Calculated properties

At the HSE06+D3 level, rhombohedral GaOF [No. 160] (at 6 GPa) shows a calculated band gap E<sub>g</sub> of 5.57 eV. According to LDA, rhombohedral MoNaCl<sub>6</sub> [No. 148] (+1% uniaxial strain along [0001]) has a calculated band gap E<sub>g</sub> of 0.00 eV. According to HSE06+D3(BJ), trigonal WMoSe<sub>3</sub>Te [No. 156] has a calculated band gap E<sub>g</sub> of 0.98 eV. According to GGA-PBEsol, triclinic Zr<sub>3</sub>Hf<sub>3</sub>C [No. 1] has a calculated band gap E<sub>g</sub> of 0.00 eV.